Simulation summary

Compound, Symmetry, System, Functional, Remark, Result
YPd2Ga, Pnma, "(0 0 1) slab, slab thickness = 8.3 Å", r²SCAN, -, electronic DOS in a window of about ±0.2 eV centered on the Fermi energy 0.490 states/eV per atom
LaGa6, P4/nbm, "(101) surface, 11.8 Å film", HSE12s, -, electronic DOS in a window of about ±0.2 eV centered on the Fermi energy 0.252 states/eV per atom
Mo2GeSi3, P4mm, "(1 1 0) slab, slab thickness = 4.6 Å", mBEEF, -, electronic DOS in a window of about ±0.2 eV centered on the Fermi energy 0.620 states/eV per atom
YAl, Cmcm, "(0 0 1) slab, slab thickness = 11.0 Å", rev-vdW-DF2, -, electronic DOS in a window of about ±0.2 eV centered on the Fermi energy 0.835 states/eV per atom
Bi2CuO4, I4/mmm, "(1 0 0) slab, slab thickness = 5.9 Å", r2SCAN+SOC, -, electronic DOS in a window of about ±0.2 eV centered on the Fermi energy 0.233 states/eV per atom
HfZrSn, Pnma, "(1 0 0) slab, slab thickness = 11.7 Å", HISS+SOC, -, electronic DOS in a window of about ±0.2 eV centered on the Fermi energy 0.715 states/eV per atom
CaYIr, -, "(110) surface slab, approximately 7 Å thick, with Mg on the outermost Ca sites", r²SCAN, -, electronic DOS in a window of about ±0.2 eV centered on the Fermi energy 0.434 states/eV per atom
Rh5Al, P4/mmm, "(110) surface, 7.7 Å film", PBEsol, -, electronic DOS in a window of about ±0.2 eV centered on the Fermi energy 1.522 states/eV per atom
Ni5Cu, P4/mmm, "(1 1 0) slab, slab thickness = 6.9 Å", r²SCAN, -, electronic DOS in a window of about ±0.2 eV centered on the Fermi energy 1.189 states/eV per atom; spin polarisation of the electronic states near the Fermi level -70.34 %; maximum site-projected spin moment 0.879 Bohr magnetons
HfPdZn2, F-43m, "(110) surface, 4.4 Å film", PBEsol, -, electronic DOS in a window of about ±0.2 eV centered on the Fermi energy 0.690 states/eV per atom
Cu5Ge, Cmmm, -, HSE06, -, electronic DOS in a window of about ±0.2 eV centered on the Fermi energy 0.246 states/eV per atom
Co4AgAl5, P4/mmm, "(1 1 0) slab, slab thickness = 4.0 Å", r2SCAN+rVV10, -, electronic DOS in a window of about ±0.2 eV centered on the Fermi energy 0.964 states/eV per atom
Rh2ZnGe, P4/mmm, "(1 1 0) slab, slab thickness = 8.5 Å", r²SCAN, doubtful, electronic DOS in a window of about ±0.2 eV centered on the Fermi energy 0.414 states/eV per atom
ScV2Ga4, I4/mmm, "(101) surface, 16.0 Å film", LDA, -, electronic DOS in a window of about ±0.2 eV centered on the Fermi energy 0.763 states/eV per atom
TiV2Cr, P4/mmm, -, HSE06, -, electronic DOS in a window of about ±0.2 eV centered on the Fermi energy 1.021 states/eV per atom; mean Fermi velocity ⟨vF⟩ 3.821 10⁵ m/s
Ti3W2Zn, -, "(110) surface slab, approximately 9 Å thick, with Zr on the outermost Ti sites", HSEsol, -, electronic DOS in a window of about ±0.2 eV centered on the Fermi energy 0.736 states/eV per atom